Computed values

Q: What does HISS give for Ga vacancy (V_Ga) near the heterojunction of pseudomorphic In0.5Ga0.5As with InP(001) (8.1 Å into the In0.5Ga0.5As from interface 1, site bonded to 4 As) (remark: one site in one model; the defect moves or rebonds away from this site; not converged with the cell's size; the same calculation in HSE06 missed its lab check)?
A: The spacing of the (q/q−1) and (q+1/q) charge transition levels, U_eff = ε(q/q−1) − ε(q+1/q), at q = +2 is -0.78 eV and the spacing of the (q/q−1) and (q+1/q) charge transition levels, U_eff = ε(q/q−1) − ε(q+1/q), at q = +1 is 1.55 eV.

Q: What does TASK give for W on Hf's site near the interface of amorphous HfO2 on monolayer WS2 (2.8 Å into the amorphous HfO2 from interface 1, at a site bonded to 6 O) (remark: one site in one model; not converged with the cell's size; the same calculation in HSE06 missed its lab check)?
A: The spacing of the (q/q−1) and (q+1/q) charge transition levels, U_eff = ε(q/q−1) − ε(q+1/q), at q = +1 is 0.86 eV.

Task: estimate the DFT-r2SCAN result for interstitial H near the interface of SiO2 on relaxed Si0.25Ge0.75(001) (Si0.25Ge0.75 side of interface 1 at 8.7 Å, 1 Ge + 1 Si bonded (q = +1) and 1 Si bonded (q = -1)) (remark: one site in one model; its depth differs with its charge; the same calculation in HSE06 missed its lab check).
Answer: spacing of the (q/q−1) and (q+1/q) charge transition levels, U_eff = ε(q/q−1) − ε(q+1/q), at q = 0 -0.29 eV

Q: What does DFT-HSE06 give for N on O's site near the interface of amorphous Al2O3 on amorphous InGaZn4O7 (2.3 Å into the amorphous Al2O3 from interface 1, at a site bonded to 4 Al) (remark: one site in one model; includes a wider rearrangement of the stack; not converged with the cell's size; this method missed its lab check)?
A: The spacing of the (q/q−1) and (q+1/q) charge transition levels, U_eff = ε(q/q−1) − ε(q+1/q), at q = +4 is 1.43 eV.

Q: What does TASK give for interstitial H near the interfaces of the HfO2/SiO2/Si(110) structure (3.4 Å into the Si from interface 1, the upper (110) face of Si against SiO2, bonded to 2 Si at charge +1, bonded to 1 Si at charge -1) (remark: one site in one model; its depth differs with its charge; the same calculation in HSE06 missed its lab check)?
A: The spacing of the (q/q−1) and (q+1/q) charge transition levels, U_eff = ε(q/q−1) − ε(q+1/q), at q = 0 is 0.07 eV.

Task: estimate the HISS result for a Ge vacancy near the HfO2/Ge(001) interface (interface 1: upper (001) face of Ge next to HfO2, distance into Ge: 7.5 Å, site coordination: 4 Ge) (remark: one site in one model; not converged with the cell's size; the same calculation in HSE06 missed its lab check).
Answer: spacing of the (q/q−1) and (q+1/q) charge transition levels, U_eff = ε(q/q−1) − ε(q+1/q), at q = -2 0.35 eV

Task: estimate the DFT-HSE06 result for O interstitial near the amorphous HfO2/amorphous InGa3Zn2O8 interface (0.0 Å deep into amorphous HfO2 (interface 2), Q = +2 bonded to 2 O, Q = -2 bonded to 2 Hf + 1 In + 1 Zn) (remark: one site in one model; includes a wider rearrangement of the stack; the defect moves or rebonds away from this site; not converged with the cell's size; this method missed its lab check).
Answer: spacing of the (q/q−1) and (q+1/q) charge transition levels, U_eff = ε(q/q−1) − ε(q+1/q), at q = -1 -0.50 eV

Task: estimate the TASK result for Ga on Si's site near the interface of SiO2 on the polar faces of Al0.25Ga0.75N (5.8 Å into the amorphous SiO2 from interface 2, the N face, (000-1), of Al0.25Ga0.75N against SiO2, at a site bonded to 4 O) (remark: one site in one model; includes a wider rearrangement of the stack; involves a charge at which the stack's own anions bond to each other; not converged with the cell's size; the same calculation in HSE06 missed its lab check).
Answer: spacing of the (q/q−1) and (q+1/q) charge transition levels, U_eff = ε(q/q−1) − ε(q+1/q), at q = +1 0.18 eV

Q: What does DFT-r2SCAN give for Ga vacancy (V_Ga) near the heterojunction of pseudomorphic Al0.25Ga0.75N with GaN(0001) (4.2 Å inside GaN from its N-polar (000-1) interface with Al0.25Ga0.75N (interface 2), bonded to 4 N) (remark: one site in one model; the same calculation in HSE06 missed its lab check)?
A: The spacing of the (q/q−1) and (q+1/q) charge transition levels, U_eff = ε(q/q−1) − ε(q+1/q), at q = -1 is 0.39 eV and the spacing of the (q/q−1) and (q+1/q) charge transition levels, U_eff = ε(q/q−1) − ε(q+1/q), at q = -2 is 0.42 eV.

Q: What does HISS give for O interstitial near the amorphous ZrO2/amorphous Al2O3 interface (5.3 Å inside a-ZrO2 from interface 1, Zr coordination number 3 (q = +2) and 3 (q = -2)) (remark: one site in one model; its depth differs with its charge; the same calculation in HSE06 missed its lab check)?
A: The spacing of the (q/q−1) and (q+1/q) charge transition levels, U_eff = ε(q/q−1) − ε(q+1/q), at q = 0 is 2.45 eV.

Task: estimate the DFT-HSE06 result for a V_Ge center in the near-interface region of SiO2-on-Si0.5Ge0.5(001) with Si0.5Ge0.5 strained in plane to Si (depth in Si0.5Ge0.5 = 6.4 Å relative to interface 1, first-shell neighbours 2×Ge, 2×Si) (remark: one site in one model; a nearby site is lower; a lower state of another sort isn't counted; this method missed its lab check).
Answer: spacing of the (q/q−1) and (q+1/q) charge transition levels, U_eff = ε(q/q−1) − ε(q+1/q), at q = 0 0.55 eV, spacing of the (q/q−1) and (q+1/q) charge transition levels, U_eff = ε(q/q−1) − ε(q+1/q), at q = -1 0.31 eV and spacing of the (q/q−1) and (q+1/q) charge transition levels, U_eff = ε(q/q−1) − ε(q+1/q), at q = -2 0.48 eV

Task: estimate the r2SCAN+rVV10 result for a W vacancy near the interface of amorphous HfO2 on monolayer WSe2 (depth 3.2 Å in the WSe2 monolayer from interface 1, 6 Se neighbours) (remark: one site in one model; the carrier is trapped on other atoms nearby; not converged with the cell's size; the same calculation in HSE06 missed its lab check).
Answer: spacing of the (q/q−1) and (q+1/q) charge transition levels, U_eff = ε(q/q−1) − ε(q+1/q), at q = -2 0.34 eV

Q: What does TASK give for interstitial C near the interface of SiO2 on 4H-SiC(11-20) (0.7 Å into the amorphous SiO2 from interface 2, bonded to 1 C + 1 O at charge +2, bonded to 1 C + 1 O + 1 Si at charge -2) (remark: one site in one model; the same calculation in HSE06 missed its lab check)?
A: The spacing of the (q/q−1) and (q+1/q) charge transition levels, U_eff = ε(q/q−1) − ε(q+1/q), at q = +1 is -1.21 eV, the spacing of the (q/q−1) and (q+1/q) charge transition levels, U_eff = ε(q/q−1) − ε(q+1/q), at q = 0 is 3.06 eV and the spacing of the (q/q−1) and (q+1/q) charge transition levels, U_eff = ε(q/q−1) − ε(q+1/q), at q = -1 is 0.74 eV.

Q: What does HISS give for interstitial H near the interface of pseudomorphic Al0.5Ga0.5N on GaN(0001) (6.3 Å into the Al0.5Ga0.5N from interface 1, the Ga face, (0001), of GaN against Al0.5Ga0.5N, bonded to 1 Ga + 1 N at charge +1, bonded to 1 Al + 2 Ga at charge -1) (remark: one site in one model; the H stays a proton, with its electrons on the stack's own atoms; its depth differs with its charge; the same calculation in HSE06 missed its lab check)?
A: The spacing of the (q/q−1) and (q+1/q) charge transition levels, U_eff = ε(q/q−1) − ε(q+1/q), at q = 0 is -1.77 eV.

Q: What does HISS give for interstitial O near the interface of orthorhombic Hf0.5Zr0.5O2(100) on amorphous SiO2 (0.8 Å into the amorphous SiO2 from interface 2, bonded to 1 O + 1 Si at charge +2, bonded to 1 Hf + 2 Si at charge -2) (remark: one site in one model; the same calculation in HSE06 missed its lab check)?
A: The spacing of the (q/q−1) and (q+1/q) charge transition levels, U_eff = ε(q/q−1) − ε(q+1/q), at q = 0 is 2.02 eV.

Task: estimate the TASK result for Fe replacing Ga near the interface of an amorphous Al2O3 layer on amorphous InGaZnO4 (z = 0.4 Å into a-InGaZnO4 (z = 0 at interface 2), bonding neighbors: 5 O) (remark: one site in one model).
Answer: spacing of the (q/q−1) and (q+1/q) charge transition levels, U_eff = ε(q/q−1) − ε(q+1/q), at q = 0 2.43 eV